Computed values

We ran rVV10 on cubic PdSe2 (space group Pa-3) (+1.5% biaxial strain parallel to (001)) and found that its crystal density is 6.839 g/cc, its nearest-neighbor distance averaged over all atoms is 2.513 Å, its shortest center-to-vertex distance in the Se coordination polyhedron is 2.463 Å, its maximum first-shell bond length around selenium is 2.693 Å and its strain along the (001) plane normal is -1.994 %. In the lab, unstrained PdSe2 (distorted pyrite-type orthorhombic, Pbca) shows a density of 6.77 g/cm³. We ran DFT (PBEsol) on rhombohedral GaScN2 (space group R3m) (remark: without LO-TO splitting) and found that its highest Γ-point phonon frequency is 639 cm-1. When tetragonal Sr2RuSnO6 (space group I4/m) (at 10 GPa) is calculated with DFT (PBEsol), the magnetic moment is 0.2 μB per atom. When orthorhombic MgZn3O4 (space group Amm2) is calculated with DFT (PBE), the hole conductivity effective mass (directional harmonic mean) is 0.609 mₑ. We ran optB88-vdW on monoclinic HfMnPb2Si2 (space group C2/m) and found that its electronic DOS in a window of about ±0.2 eV centered on the Fermi energy is 0.636 states/eV per atom, its spin polarisation in the vicinity of the Fermi level is -29.28 % and its maximum site-projected spin moment is 3.479 μ_B. We ran SCAN on tetragonal ScH2F (space group P4/mmm) and found that its calculated E_g^dir is 2.695 eV. When CuAu-ordered Ga2AsP (space group P-4m2) is calculated with r2SCAN+D3(BJ), the hole conductivity effective mass (directional harmonic mean) is 0.180 mₑ. When tetragonal Ti2CoCu (space group P4/mmm) (+0.5% biaxial strain parallel to (100)) is calculated with DFT (PBEsol) (remark: doubtful), the maximum site-projected spin moment is 0.420 μ_B. When 3C-SiC (space group F-43m) (-2% biaxial strain parallel to (001)) is calculated with GW (G₀W₀@LDA), the calculated VBM–CBM gap is 2.1 eV. Measurements on unstrained SiC (3C, F-43m) find a band gap of 2.36 eV (300 K). When orthorhombic Ba3Ti2SnO9 (space group Cmm2) (+1.2% axial strain in the [010] direction) is calculated with DFT (r2SCAN), the lattice parameter along the a axis is 5.687 Å, the lattice constant b is 17.30 Å, the cell parameter along the c axis is 4.102 Å, the crystal density is 6.340 g/cc, the nearest-neighbor distance averaged over all atoms is 2.125 Å and the shortest center-to-vertex distance in the O coordination polyhedron is 1.837 Å. When MoOS (space group F-43m) is calculated with hybrid DFT (HSE06), the maximum site-projected spin moment is 1.966 μ_B. We ran DFT (PBE) on In4AlSb5 (space group Imm2) (+3.38% shear strain between [100] and [001]) (remark: doubtful: the gap is so narrow that the bands may be crossed or inverted) and found that its calculated E_g^dir is 0.078 eV. When orthorhombic CrSb2 (space group Fdd2) (-3% biaxial strain parallel to (010)) is calculated with DFT (PBE), the maximum first-shell bond length around antimony is 2.884 Å and the strain along the (010) plane normal is 1.638 %. When tetragonal RuCuAl2 (space group P4/mmm) is calculated with DFT (PBE), the single-crystal elastic constant C13 is 116.2 GPa, the single-crystal elastic constant C33 is 224.2 GPa and the single-crystal elastic constant C44 is 99.74 GPa. When Li3Ge (space group Fm-3m) (on the lattice of In3Ge) is calculated with DFT (PBEsol), the average Fermi velocity is 5.553 10⁵ m/s. When orthorhombic BiP3Se2Te4 (space group Imm2) is calculated with DFT (PBEsol), the electronic DOS in a window of about ±0.2 eV centered on the Fermi energy is 0.506 states/eV per atom.